amorphous InGaZnO4 of low density (5.53 g/cm³), O atom (bonded to 3 In; 3.26 Å from the defect) at an O vacancy holding one H (charge +1; as H on metal; the missing O was bonded to 4 In; nearest metals In at 2.2 Å, In at 2.3 Å, In at 2.5 Å, In at 2.5 Å and Ga at 3.5 Å) / HSE06 on r²SCAN geometries (remark: such values missed their lab check; a learned potential made the glass) / ¹⁷O C_Q 5.52 MHz
adsorbate-free W (110) facet, F atom (bonded to W of the surface) of reacted hexafluorobutadiene (split into 3 × F (on W) and C4F3 (on W)), θ = 0.88 nm⁻² / r²SCAN on r²SCAN+rVV10 geometries (remark: other products may be lower) / F Bader charge (ground state) -0.62 e / final-state Bader charge of F, including the core-hole charge 0.00 e / screening electrons gained by the adsorbate with the core hole (Bader count, which overstates charge transfer) 0.48
bare (111) face of copper, reaction C6H9* + H2 → hexyne + H* at a full inhibitor layer of 3-hexyne (bound by hexyne → C6H9* + ½ H2; 2.7 per nm²), A = 1.48 nm², P = 10 Pa / transition-state theory on rev-vdW-DF2//r²SCAN+rVV10 (remark: r2SCAN+rVV10 missed its lab check on layers' densities and losses; a higher saddle may lie on the way; the loss may only thin the layer) / base-10 logarithm of the per-site net rate in s⁻¹ at 150 °C, assuming no competing reactions -5.0 / base-10 logarithm of the per-site net rate in s⁻¹ at 250 °C, assuming no competing reactions -3.5 / base-10 logarithm of the per-site net rate in s⁻¹ at 350 °C, assuming no competing reactions -2.4 / base-10 logarithm of the per-site net rate in s⁻¹ at 450 °C, assuming no competing reactions -1.6
gas-phase dissociation AlMe(NH2) → AlMe + NH2 / ωB97M-V//ωB97X-D3(BJ) (remark: not checked against measurements) / bond dissociation energy at 0 K 2.84 eV
C-type Y2O3, Ba-for-Y substitution (Ba_Y), 8a site, 6-fold coordinated by O, average neighbour distance 2.28 Å, at the chemical potentials giving the lowest formation energy, μ_Ba = -4.62 eV and μ_Y = -8.04 eV referenced to the elements / r²SCAN with HSE06 band edges (remark: not converged with the cell's size; not checked against measurements) / defect formation energy at the valence band maximum (q = -1) 3.50 eV / formation energy ΔEf with the Fermi level at the center of the bandgap 0.67 eV
SiO2/Si0.75Ge0.25(001) strained to Si, Si dangling bond (backed by two Si and one Ge, a centre of the Pb family) near the interface, 0.9 Å into the Si0.75Ge0.25 from interface 1, total charge 0, reaction: Si-H + HF → Si-F + H2 / HISS (remark: one path at one site in one model; the products have a lower arrangement; not checked against measurements) / Ea,rev 2.12 eV / ΔE = E_final − E_initial -0.37 eV
H transfer from adsorbed SiH4 to the Mo/Si-terminated tetragonal MoSi2(110) surface to give SiH3* and H* / RPBE//rev-vdW-DF2 (remark: not checked against measurements) / surface reaction energy ΔE, each adsorbate in its own cell 0.02 eV
Ru(0001) with adsorbed CH3C(CH3)C(CH3)CH3 / rev-vdW-DF2 / ΔZPE_ads -0.06 eV / net QTAIM charge on the adsorbate -0.15 e / adsorption-induced work function change at a coverage of one adsorbate per 1.02 nm² -1.24 eV / ω_max of the adsorbate (harmonic) 3029 cm-1
ScI3 (R-3) / RPBE//rev-vdW-DF2 (remark: not checked against measurements) / ΔHf(298 K) from Sc(s) and I2(g, 1 bar), harmonic approximation -1.245 eV atom⁻¹
hydroxylated anatase TiO2(001) at a terminal OH coverage of 4.7 nm⁻², N atom (in C11H24HfN3; bonded to 2 C and Hf; N-C 1.44 to 1.45 Å, N-Hf 2.01 Å) of reacted HfCp(NMe2)3 (turned into C11H24HfN3 (with H from the slab, on O)), θ = 0.78 nm⁻² / PBEsol ΔSCF on r²SCAN+rVV10 geometries (remark: not checked against measurements; the real surface's full reconstruction is left out; other products may be lower) / nitrogen 1s binding energy relative to that of N bonded to 2 C and one Hf in cyclopentadienyl tris(dimethylamino)hafnium vapour -0.27 eV
bixbyite In2O3 (#206), vacancy-Si pair (V_In–Si_In), charge -2, on the In site with 6 O at 2.18 Å and the In site with 6 O at 2.13 to 2.23 Å, atom: Si with 4 O at 1.63 to 1.68 Å, part of the defect / PBEsol ΔSCF on r²SCAN geometries (remark: such values missed their lab check; the frozen core may make Si's shifts 10 to 20% too large) / Si 2p binding energy minus that of silicon substituting for indium in charge state +1 -1.49 eV
LaIrSi3 (I4mm), r2SCAN structure / LAK / vF (Fermi-surface average) 6.62 ×10⁵ m/s
amorphous HfO2 with 6.7 OH per nm², reaction benzotriazole → C6H4N3* + H* (by N-H scission), 1.19 nm² cell / rev-vdW-DF2//r²SCAN+rVV10 (remark: not checked against measurements; one patch of a glass that a learned potential made) / reaction energy from the separated reactants to the adsorbed products -1.28 eV
hydrogen-covered 4H-SiC(000-1), reaction SiH2(g) + H* → SiH3* (insertion in a surface bond) at a surface C atom, 0.98 nm² surface cell / r²SCAN+rVV10 / formed Si-C bond length in the final state (FS) 1.86 Å / formed Si-H bond length in the final state (FS) 1.49 Å
t-ZrO2 (100) slab in vacuum (P42/nmc, 8 cation layers), indexed in a 3.6 × 3.6 × 5.2 Å basis, double-sided HF adsorption, 3 per side per 37 Å² cell / r²SCAN+rVV10 (remark: the same calculation in HSE06 missed its lab check; it may have no barrier to the lower form; sensitive to the arrangement of H; only metastable; the k-mesh can miss a band edge) / bulk-referenced IP of the surface with the higher vacuum energy 7.86 eV / bulk-based ionization potential (IP) of the surface with lower E_vac 7.52 eV
amorphous SiO2 with 4.1 OH per nm², C atom (in a molecule with no bond to the surface; bonded to 3 H and N; one of 6 alike) of intact adsorbed SiH(NMe2)3, coverage 0.69 per nm² / r²SCAN ΔSCF on r²SCAN+rVV10 geometries (remark: its lab check passed, but had no case like this; one small patch, and a learned potential made the glass; the surface is metastable, as it has a lower form) / C 1s XPS binding energy referred to the vacuum level of the surface before adsorption and calibrated to a single measured peak 291.09 eV
porous organosilicate glass (SiCOH) with two methyl groups to three Si (modelled as Si27C18O45H54), reaction Si-CH3 + HF → Si-F + CH4 of one molecule with one Si-CH3 bond, at one 1.84 Å bond picked as typical, with the attacked Si bonded to 3 O and 1 C, and the leaving C to 3 H and 1 Si at angles of 110°, 111° and 112° to the bond / rev-vdW-DF2 on r²SCAN+rVV10 geometries (remark: not checked against measurements; the glass is a bond-switching model) / relative energy ΔE of the reactant complex (free gas + empty glass = 0) -0.46 eV
amorphous SiO2 with one OH group per six Si atoms (Si36O75H6 model), one H2O molecule, most stable site in a single supercell, center 2.35 Å from the nearest unperturbed host atom, shortest guest–host distance d(O–H) = 1.59 Å / r²SCAN+rVV10 (remark: not checked against measurements; the glass is a bond-switching model) / energy of solution from the gas phase (negative if energetically favourable) -0.80 eV / ZPE term in the dissolution energy 0.11 eV
CaSi (#63), interstitial O atom (O_i) / r2SCAN (remark: not checked against measurements) / ΔEf relative to the most stable O site (Ca-rich limit set by E_f = 0 for a native defect) 0.55 eV / ΔEf relative to the most stable O site (Si-rich limit set by E_f = 0 for a native defect) 0.00 eV / relative formation energy of O (most stable site = 0) at chemical potentials midway between the two limits 0.00 eV
polar orthorhombic Hf0.5Zr0.5O2 with Ge substituting for 6.25% of the cations, (001) film, in-plane biaxial strain +2%, a single quasi-random Hf15Zr15Ge2O64 configuration / LDA (remark: not checked against measurements) / mean static dielectric constant at fixed strain 26.4 / out-of-plane static relative permittivity of the film, strain-clamped 27.4 / ⟨ε∞⟩ 5.27 / low-frequency dielectric constant along [100], the long axis, at constant strain 20.7 / static relative permittivity εr along the b axis at constant strain 31.1 / ε33^S (static, polar axis c) 27.4
surface reaction HCOOH_ads → HCOO_ads + H_ads on Mo(110) with 7.1 × 10¹⁴ cm⁻² of preadsorbed F, surface cell area 1.12 nm² / harmonic transition-state theory on rev-vdW-DF2 (remark: this method missed its lab check on clean surfaces' barriers; the layer rearranges into a higher form than its reference, and a lower one may exist; further bonds break past the saddle) / base-10 logarithm of the forward reaction rate constant in s⁻¹ at 200 °C 7.3 / base-10 logarithm of the forward reaction rate constant in s⁻¹ at 300 °C 8.4 / base-10 logarithm of the forward reaction rate constant in s⁻¹ at 400 °C 9.1 / log10 of the reverse rate constant in s⁻¹ at 300 °C, per site at unit coverages 0.5
COS on TiN(111) with surface NH groups at full coverage in the next nitrogen lattice positions, not dissociated, surface concentration 1.08E14 cm-2 / r²SCAN+rVV10 (remark: not checked against measurements; an idealized termination; at best metastable, as a reacted form is lower in r2SCAN+rVV10) / adsorption energy E_ads (negative = exothermic) -0.23 eV
gas-phase ion-pair formation e⁻ + InMe2 → InMe⁺ + CH3⁻ + e⁻ / PBE0-D3(BJ)//ωB97X-D3(BJ) (remark: not checked against measurements) / 0 K thermochemical threshold energy 8.48 eV
La2O3(0001) (hexagonal phase, clean surface), C atom (in C2H6N; bonded to 3 H and N, and to La of the surface; C-N 1.45 Å, C-surface La 3.11 Å) of the adsorbed product of the step Hf(NMe2)4 → Hf(NMe2)3* + NMe2*, θ = 0.83 nm⁻² / r²SCAN ΔSCF on r²SCAN+rVV10 geometries (remark: not checked against measurements; the product may have lower forms) / initial-state contribution to the C 1s core-level shift relative to C bonded to 3 H and N in gas-phase Hf(NMe2)4 0.63 eV
Ga2O3 (#12), β-gallia structure, lattice parameters b < c < a, monoclinic angle 104°, uniaxially strained normal to the (100) plane, laterally clamped / PBEsol (remark: not checked against measurements; in r2SCAN an instability sets in before the peak) / σ_ideal (uniaxial strain, first true-stress peak) 13.7 GPa / engineering strain corresponding to the ideal tensile strength 9.0 %
the gas-phase reaction Mo((CH3)3CN)2(N(CH3)2)2 → MoH((CH3)3CN)2(N(CH3)2) + CH3NCH2 / r²SCAN+rVV10//PBE0-D3(BJ) (remark: the same calculation in ωB97M-V missed its lab check on main-group barriers) / Eyring activation enthalpy at 298 K (single step) 188.6 kJ/mol
aqueous Nb–N bond cleavage by H2O2 (O–O bond intact) in the NbO(OH)2-NHNbO(OH)2 cluster model of an oxidized niobium nitride surface, 3 added explicit waters, c(etchant) = 1 mol/L, via initial addition of the new group to the metal / LC-ωPBE-D3(BJ)/SMD//B3LYP-D4 (remark: this method missed its lab check; in ωB97M-V/SMD it lies below a neighboring minimum, so is no barrier from that side; includes the metal's uptake of water; the metal may hold too few waters; forms with a further bridge, which can be much lower, were left out) / ΔG of TS2 vs. separated reactants (H transfer, 25 °C) -50.0 kJ/mol
gas-phase dissociation SiMe3(CF3)⁺ → SiMe2(CF3) + CH3⁺ / ωB97M-V//ωB97X-D3(BJ) (remark: not checked against measurements) / ΔE of dissociation at 0 K 4.06 eV
substitutional nitrogen impurity (N_O) in amorphous In-Ga-Zn-O of composition In:Ga:Zn = 10:1:1, O site, first coordination shell in the undefected structure: 3 In at 2.09, 2.15, 2.18 Å / HSE06 (remark: a learned potential made the glass; not checked against measurements, and a related check on crystals missed; a single hole may be bound too weakly; one site in one model) / (+/0) charge transition level below the CBM 0.58 eV / (0/−) charge transition level below the CBM 0.24 eV / (+/0) charge transition level above the VBM 1.49 eV / (0/−) charge transition level above the VBM 1.84 eV
zinc blende AlN with Mg on 16.7% of the cation sites and V on 8.33% of the cation sites, stress-free, one quasi-random Al36Mg8V4N48 cell / PBEsol (remark: not checked against measurements) / a lattice parameter 4.437 Å
antiparallel HfSe2/ZrSe2 heterobilayer (HfSe2 on top) sliding from AbC AcB to AbC BaC stacking, atomic planes listed from the bottom, A/B/C for anions, layers strained to share one in-plane unit cell / LDA (remark: not checked against measurements; rough, as the gap is nearly or fully closed) / change in the electrostatic potential step (top vacuum minus bottom vacuum) -233.2 mV / switchable 2D polarization (half the absolute change in out-of-plane dipole moment per unit area) 1.032 pC/m / sliding barrier (out of AbC AcB stacking) 14.29 meV per unit cell / sliding barrier per area (out of AbC AcB stacking) 1.211 meV/Å² / sliding barrier (out of AbC BaC stacking) 10.15 meV per unit cell / peak interlayer shear stress (out of AbC AcB stacking) 274 MPa
GaP, Ga self-interstitial (Ga_i), charge 0, spin 1/2, about Cs symmetry, nucleus: P with 5 Ga at 2.37 to 2.62 Å, 2.43 Å from the atom with the most spin, mean of 2 alike / HSE06 (remark: this charge is never the stable one; the state is in doubt) / net spin within the atom's Voronoi cell 0.038 electrons / s-orbital spin population in the atom's PAW sphere 0.008 electrons / p-orbital spin population in the atom's PAW sphere 0.011 electrons / d-orbital spin population in the atom's PAW sphere 0.003 electrons